Calculated properties

CrCu5P in P4/mmm was studied in MACE-MPA-0 (machine-learned potential) (remark: not the ground state; without LO-TO splitting), where its top optical phonon equals 281 cm⁻¹.
Within PBEsol, KO3I in P21/m (remark: doubtful; without LO-TO splitting) is found to have a top optical phonon of 773 cm⁻¹.
Within rigid-ion Morse (force field), Sr2Al2O5 in P4/mmm (remark: without LO-TO splitting) is found to have a top optical phonon of 788 cm⁻¹.
Ta3NbW2Ru2 in Pmm2 was studied in MACE-MPA-0 (machine-learned potential) (remark: without LO-TO splitting), where its top optical phonon equals 224 cm⁻¹.
Sr2SnSb2 in Cmc21 was studied in r2SCAN (remark: without LO-TO splitting), where its top optical phonon equals 160 cm⁻¹.
Within LDA, La3Ga in P4/mmm (remark: without LO-TO splitting) is found to have a top optical phonon of 137 cm⁻¹.
Zr4Ti2TaBi in Amm2 was studied in PBEsol (remark: without LO-TO splitting), where its top optical phonon equals 221 cm⁻¹.
Ti2TaNbNi2Si10 in I4/mmm was studied in SevenNet-l3i5 (machine-learned potential) (remark: without LO-TO splitting), where its top optical phonon equals 486 cm⁻¹.
Within HSE06, BaCa2Sn in Cmcm (remark: without LO-TO splitting) is found to have a top optical phonon of 177 cm⁻¹.
Within PET-OMat-S (machine-learned potential), Ba4Se3 in R-3m (remark: without LO-TO splitting) is found to have a top optical phonon of 135 cm⁻¹.
Sn2CdS3 in I4/mmm was studied in r²SCAN+rVV10 (remark: without LO-TO splitting), where its top optical phonon equals 262 cm⁻¹.
Within r2SCAN, TaNbSi2P2 in Pm (remark: without LO-TO splitting) is found to have a top optical phonon of 396 cm⁻¹.
Within MACE-MPA-0 (machine-learned potential), AlPb2NbO6 in Amm2 (remark: without LO-TO splitting) is found to have a top optical phonon of 649 cm⁻¹.
CdOsBr6 in R-3 was studied in SevenNet-0 (machine-learned potential) (remark: without LO-TO splitting), where its top optical phonon equals 196 cm⁻¹.
Within r²SCAN+D3(BJ), C22H19NOSe in P1 (3 GPa) (remark: without LO-TO splitting) is found to have a top optical phonon of 3237 cm⁻¹.
Ni7Au2 in P-62m was studied in r2SCAN (remark: without LO-TO splitting), where its top optical phonon equals 276 cm⁻¹.